At the RPBE ΔSCF on r2SCAN+rVV10 geometries level, a C atom (in CO; bonded to O, and to Ni of the surface) of reacted Cr(CO)6 (split into C5CrO5 (on Ni and Si) and CO (on Ni)) on clean (010)-oriented NiSi surface (Pnma convention, b shorter than a and c) (surface coverage 0.89 nm⁻²) (remark: its lab check passed, but had no case like this; the thin slab distorts; the surface is metastable, as it has a lower form; other products may be lower) shows a binding energy of the C 1s photoemission line (zero at the Fermi level, calibrated using one measured line) of 285.95 eV.
According to DFT-r2SCAN, a Ga atom (neighbours O at 1.82, 1.84, 1.85 and 1.85 Å; nearest metal Ga at 3.09 Å; 3.67 Å from the defect) at an O vacancy holding one H (charge 0; as H on metal; the missing O was bonded to 3 Ga; nearest metals Ga at 1.6 Å, Ga at 1.8 Å, Ga at 2.3 Å, Ga at 3.4 Å and Ga at 3.5 Å) in amorphous Ga-Zn oxide (Ga:Zn = 5:1) (remark: a learned potential made the glass; this form is never the stable one in HSE06) has a s-like net spin within the atom's PAW radius of 0.003 electrons, an atomic p spin population (PAW sphere) of 0.003 electrons and a d-projected spin population within the atomic PAW sphere of 0.001 electrons.
According to DFT-HSE06, O_i defect in amorphous In-Ga-Zn oxide, cation ratio In:Ga:Zn = 5:1:3 (peroxide configuration when the defect charge is 0, one O coordinated by Zn (2.03 Å) and two In (2.18, 2.65 Å), the other by two In (2.10, 2.16 Å), Fermi energy at the conduction band edge, relative to ½O₂) (remark: a learned potential made the glass; not checked against measurements, and a related check on crystals missed; one site in one model) has an energy required to form the defect in charge state 0 of 1.15 eV and an energy required to form the defect in charge state -2 of -0.15 eV.
At the r2SCAN with HSE06 band edges level, Y on Zr's site in HfZrO4 (Cmmm) (in the growth that favours it most, with chemical potentials relative to the elements of -8.3 eV for Y and -9.04 eV for Zr) (remark: the host itself is unstable; the chemical potentials are unsure; not checked against measurements) shows a formation energy (charge +1, Fermi level at VBM) of 2.27 eV, a formation energy (charge -1, Fermi level at VBM) of 2.62 eV and a midgap formation energy of -0.03 eV.
At the DFT-r2SCAN level, a free-standing 0.8 nm thick (0001) film of MoP (No. 187) (5 atomic planes, both outermost planes P, [112̄0] transport at 300 K) (remark: not checked against measurements) shows a ballistic conductance per unit width G/W of 8.27 G₀/nm, a ballistic Landauer conductance per cross-sectional area G/A of 0.806 ×10¹⁵ S/m², a ballistic G/A as a fraction of the bulk value of 1.34 and a conductivity ratio σ/σ_bulk assuming equal, constant relaxation times of 0.598.
According to r2SCAN-D4//ωB97X-D3(BJ), the gas-phase dissociative ionization e⁻ + NMe2 → NMe + CH3⁺ + 2 e⁻ (parent molecule: dimethylaminyl radical) (remark: not checked against measurements) has a reaction threshold energy from thermochemistry at 0 K of 13.02 eV.
According to DD-PBE0 on HSE06 geometries, S on O's site in InGaZnO4 (P2/m) (Ga and Zn ordered in rows, charge +1, spin 1/2, on the O site with 2 Ga and 2 Zn at a mean 2.03 Å, about Cs symmetry, nucleus: O with 2 Ga at 1.89 Å and 1 Zn at 2.02 Å, 2.92 Å from the atom with the most spin) (remark: this charge is never the stable one) has a ¹⁷O A_iso of -15.0 MHz, a uniaxial hyperfine constant b of the oxygen-17 nucleus (A∥ = a + 2b) of -6.44 MHz, a ¹⁷O nuclear quadrupole coupling e²Qq/h of 6.16 MHz and a N↑ − N↓ in the atom's Voronoi cell of 0.036 electrons.
At the PBEsol on HSE06 geometries level, the B_{Si}–Cᵢ pair in 4H-SiC (4H polytype, charge 0, spin 1/2, on the hexagonal site of Si, about Cs symmetry, nucleus: C with 1 B at 1.58 Å and 3 Si at 1.86 to 1.95 Å, 2.49 Å from the atom with the most spin, mean of 2 alike) shows a carbon-13 contact hyperfine coupling of 47.5 MHz, a dipolar ¹³C hyperfine coupling constant T (A∥ = a_iso + 2T) of 3.14 MHz and a N↑ − N↓ in the atom's Voronoi cell of 0.035 electrons.
At the RPBE//rev-vdW-DF2 level, the reaction Ru(dmpd)2* + O* → Ru(CH3C(CH2)CHC(CH2)CH2)(dmpd)* + OH* on Ru(10-15) (dmpd: 2,4-dimethylpentadienyl) (remark: this method puts whole depositions too far uphill) shows a ΔEr (each adsorbed species calculated separately) of -1.25 eV.
At the harmonic transition-state theory on RPBE//rev-vdW-DF2 level, Me-amd* + SiI₂* formation from SiI₂N(C(CH₃)(NCH₃))(CH₃)* on (111)-oriented, Si-terminated CoSi₂ (Me-amd: N,N'-dimethylacetamidinate) shows a log10(k1/s⁻¹), forward step, T = 200 °C of 4.9, a log10(k1/s⁻¹), forward step, T = 300 °C of 6.2, a log10(k1/s⁻¹), forward step, T = 400 °C of 7.2 and a log10 of the reverse rate constant in s⁻¹ at 300 °C, per site at unit coverages of 4.9.
According to HSE06 on r2SCAN geometries, an O atom (neighbours Zn at 1.94 Å (which has 4 O), In at 2.04 Å (5 O), In at 2.11 Å (6 O); 2.64 Å from the defect) at interstitial H (charge -1; as H on metal; nearest metals Ga at 1.6 Å, Ga at 2.9 Å, Ga at 3.1 Å, In at 3.2 Å and In at 3.2 Å) in amorphous In-Ga-Zn oxide (In:Ga:Zn = 1:4:1) (remark: such values missed their lab check; a learned potential made the glass; usually not the lowest form at this charge; includes a lasting rearrangement of the glass) has a ¹⁷O quadrupole coupling C_Q (eQV_zz/h) of 5.52 MHz and an electric-field-gradient (EFG) asymmetry η of 0.23.
According to vdW-DF2, CCl4 adsorbed on bare Cu(111) (coverage 1.14 per nm², intact) (remark: the same calculation in r2SCAN+rVV10 missed its lab check; at best metastable, as a reacted form is lower in r2SCAN+rVV10) has an adsorption energy E_ads (negative = exothermic) of -0.36 eV.
According to LAK ΔSCF on r2SCAN geometries, a Ga atom (with a share of the trapped electrons; neighbours O at 1.89 and 1.90 Å; H at 1.58 Å; nearest metal Ga at 2.40 Å; 1.3 Å from the defect) at an O vacancy holding one H (charge -1; as H on metal; the missing O was bonded to 2 Ga and 1 Zn; nearest metals Ga at 1.3 Å, Ga at 2.0 Å, Zn at 2.1 Å, Ga at 3.1 Å and Ga at 3.3 Å) in amorphous GaZnO_x (Ga/Zn = 2/1) (remark: not checked against measurements; a learned potential made the glass; metals trap two of the electrons, and in HSE06 such forms are almost never as stable as charge +1; without the cell's charged background, about 0.2 eV higher per unit of positive charge) has a Ga 2p core-level binding energy shift relative to the Ga average in the defect-free film of -0.35 eV.
At the r2SCAN+rVV10 level, benzoic acid adsorbed on a-Al₂O₃ (7.2 OH/nm²) (supercell area of 1.11 nm²) (remark: includes a surface proton's move; one patch of a glass that a learned potential made; the slab has a lower form) shows a d_min(O_molecule–Al_surface) of 1.89 Å, a d_min(H_molecule–O_surface) of 1.37 Å, a maximum adsorption-induced O–H bond stretching in the molecule of 14 % and a Q_Bader(adsorbate) of -0.08 e.
At the HISS level, an extra hydrogen atom in an interstitial position near the SiO₂/SiC(11̄00) boundary (4H polytype) (2.9 Å into the 4H-SiC from interface 1, bonded to 1 C + 1 Si at charge +1, bonded to 3 Si at charge -1) (remark: one site in one model; a metastable level in HSE06; its depth differs with its charge; the same calculation in HSE06 missed its lab check) shows a (0/-1) charge transition level above the VBM of 4H-SiC of 1.73 eV.
According to harmonic free energies on RPBE//rev-vdW-DF2, atomic O adlayer on Hf/N-terminated HfN(100) (A = 1.03 nm²) (remark: not checked against measurements; rough, and ignores reactions; a lower bound, as no denser layer was counted) has a coverage in equilibrium with 10 Pa of O₂ at 200 °C of 6.8 per nm², a coverage in equilibrium with 10 Pa of O₂ at 300 °C of 6.8 per nm² and a coverage in equilibrium with 10 Pa of O₂ at 400 °C of 6.8 per nm².
According to HSE06-D3//r2SCAN+rVV10, Hf(NEtMe)4 adsorbed on α-cristobalite SiO2(101) with 4.9 single silanols per nm² (coverage 0.61 per nm², intact) (remark: the same calculation in r2SCAN+rVV10 missed its lab check; at best metastable, as a reacted form is lower in r2SCAN+rVV10) has an adsorption energy E_ads (negative = exothermic) of -1.14 eV.
According to ωB97M-V//ωB97X-D3(BJ), gaseous BMe (name: methylboron) has a B 2s character of the orbital vacated on vertical ionization of 43 %, a B 2p character of the orbital vacated on vertical ionization of 38 %, a C 2p character of the orbital vacated on vertical ionization of 7 %, a H 1s character of the orbital vacated on vertical ionization of 4 %, a hole-orbital weight outside the occupied free-atom shells (vertical ionization) of 6 % and an rms radius of the hole orbital for vertical ionization of 1.4 Å.
According to optB88-vdW//rev-vdW-DF2, the reaction C2H4* → 2 CH2* on Sc/Si-terminated ScSi(010) (axes c < a < b) (remark: the same calculation in rev-vdW-DF2 missed its lab check; the program warned about an electronic state) has a reaction barrier measured from the adsorbed reactant of 1.89 eV and a transition-state energy relative to the gas-phase reactant of 0.93 eV.
At the r2SCAN-D4//PBE0-D3(BJ) level, the gas-phase reaction SnH3(NiPr2) → SnH2 + HNiPr2 (remark: not checked against measurements) shows a one-step enthalpy of the transition state relative to the reactants at 298 K of 158.2 kJ mol⁻¹.
At the HSE06+rVV10 on r2SCAN+rVV10 geometries level, one Cu atom on free-standing pristine monolayer 1T-PtS2 (where it lands, in a periodic sheet of 48 atoms) (remark: the spin state depends on the k-mesh) shows an energy of the highest occupied state referenced to the atom-side vacuum level of -5.27 eV and a lowest unoccupied level relative to vacuum on the atom side of -4.60 eV.
At the DFT-r2SCAN level, a Zn atom (bonded to 4 O; to 5 O without the defect; 2.43 Å from the defect) at an O vacancy holding one H (charge +1; as H on metal; the missing O was bonded to 1 In and 3 Zn; nearest metals Zn at 2.0 Å, Zn at 2.0 Å, In at 2.4 Å, Zn at 2.4 Å and Zn at 3.2 Å) in amorphous In-Zn oxide (In:Zn = 1:3) (remark: not checked against measurements; a learned potential made the glass; without the cell's charged background, about 0.2 eV higher per unit of positive charge; with the core hole its sign may differ) shows an initial-state contribution to the Zn 1s binding energy shift from the average over Zn atoms in the defect-free film of 0.57 eV and a change in the atom's initial-state Zn 1s binding energy on introducing the defect of 0.35 eV.
According to scalar-relativistic PBE0, the Be + Ca system (two neutral atoms in free space) (collision treated classically, repulsive wall only, lowest state found, as a function of relative translational energy) (remark: not checked against measurements) has a momentum-transport cross section for collisions at 100 eV of 1.94 Å², a momentum-transport cross section for collisions at 300 eV of 0.924 Å², a momentum-transport cross section for collisions at 1000 eV of 0.354 Å² and a momentum-transport cross section for collisions at 3000 eV of 0.128 Å².
At the DFT-r2SCAN level, the Na_{Hf} defect in baddeleyite-type HfO₂ (total magnetization (μB): 3 for q = +2, 2 for q = +1) (remark: the spin is unsure; the same atoms are lower as another defect; one charge would lose its carrier to a band; the host itself traps this carrier about as well; this method missed its lab check) shows a (+2/+1) CTL above the VBM of -0.21 eV and a (+2/+1) CTL below the CBM of 4.80 eV.
According to harmonic transition-state theory on RPBE//rev-vdW-DF2, C₂H₂* dissociation to CHC* + H* at the (211) surface of rhodium has a log10(k1/s⁻¹), forward step, T = 200 °C of 12.4, a log10(k1/s⁻¹), forward step, T = 300 °C of 12.6, a log10(k1/s⁻¹), forward step, T = 400 °C of 12.7, a log10 of the reverse rate constant in s⁻¹ at 300 °C, per site at unit coverages of 7.4 and a common logarithm of the reaction probability per molecule striking the surface from the gas at 300 °C of 0.0.
According to binary-encounter-Bethe (BEB) theory on Hartree-Fock orbitals with an ωB97M-V threshold, gaseous AlMe(OMe) (name: methoxo(methyl)aluminium) (remark: not checked against measurements) has a total electron-impact ionization cross section at 8 eV of 0.181 Å², a total electron-impact ionization cross section at 10 eV of 0.606 Å², a total electron-impact ionization cross section at 12 eV of 0.993 Å², a total electron-impact ionization cross section at 15 eV of 2.05 Å², a total electron-impact ionization cross section at 20 eV of 4.32 Å² and a total electron-impact ionization cross section at 30 eV of 7.54 Å².
According to transition-state theory on r2SCAN+rVV10, the reaction O-H* + MoO2Cl2 → O-MoO2Cl* + HCl on TiN(111) + 1 ML O (next-layer N sites) + 1/3 ML H (on O) (cell footprint 0.93 nm², gas pressure set to 10 Pa) (remark: this method missed its lab check on sticking probabilities; crowded by its periodic images; the adsorbed molecule is an ion; the path was followed in a higher electronic state) has a log10 of the site-normalised net rate (s⁻¹) at 150 °C, parallel reactions not considered of 1.9, a log10 of the site-normalised net rate (s⁻¹) at 250 °C, parallel reactions not considered of 2.7, a log10 of the site-normalised net rate (s⁻¹) at 350 °C, parallel reactions not considered of 2.2 and a log10 of the site-normalised net rate (s⁻¹) at 450 °C, parallel reactions not considered of 1.8.
According to DFT-PBEsol, the tetragonal (P42/nmc) phase of Hf₀.₅Zr₀.₅O₂ with cation-site Ga on 3.12% of cation sites and anion-site F on 1.56% of anion sites (fully relaxed, single Zr₁₆Hf₁₅GaO₆₃F SQS) (remark: the same calculation in r2SCAN+rVV10 missed its lab check) has a ΔE relative to the polar Pca2_1 phase of 37.7 meV per formula unit.
According to B3LYP-D4/C-PCM, the aqueous cleavage of the Sn-O bond of Sn(CH3)(OH)2-OSn(OH)2CH3 (a cluster model of a tin-oxo resist) by water (helped by NH3) (3 more waters included explicitly, 1 mol dm⁻³ etchant, proceeds by hydrolysis) (remark: this method missed its lab check; rough, as its top isn't a saddle; the metal has fewer neighbors than in many solids, so may react far more easily than its film; the metal may hold too few waters; ωB97M-V's barriers on metals are below measured ones; forms with a further bridge, which can be much lower, were left out) has an increase in Gibbs energy at 25 °C across the pair of points setting the barrier in ωB97M-V of 23.2 kJ mol⁻¹.
At the scalar-relativistic r2SCAN level, an isolated pair of neutral Zn and Br atoms (lowest electronic state found, classical scattering by the repulsive part of the potential, Br striking Zn at rest, by laboratory energy) (remark: not checked against measurements) shows a nuclear stopping cross section at 222 eV of 417 eV Å², a nuclear stopping cross section at 667 eV of 785 eV Å², a nuclear stopping cross section at 2222 eV of 1480 eV Å² and a nuclear stopping cross section at 6666 eV of 2290 eV Å².
At the DFT-r2SCAN level, a Zn atom (bonded to 5 O; to 4 O without the defect; 3.31 Å from the defect) at an O vacancy (charge +2; the missing O was bonded to 2 In and 2 Ga; nearest metals Ga at 2.2 Å, In at 2.3 Å, In at 2.5 Å, Ga at 2.8 Å and Zn at 3.3 Å) in a-In–Ga–Zn–O with cation ratio In:Ga:Zn = 4:1:1 (remark: such values missed their lab check; a learned potential made the glass; includes a lasting rearrangement of the glass) shows an electric quadrupole interaction constant C_Q(⁶⁷Zn) of 22.7 MHz and an electric-field-gradient (EFG) asymmetry η of 0.64.
According to B2GP-PLYP-D3(BJ)//ωB97X-D3(BJ), the gas-phase dissociative ionization e⁻ + VMe3 → VMe2 + CH3⁺ + 2 e⁻ (remark: not checked against measurements) has a reaction threshold energy from thermochemistry at 0 K of 11.99 eV.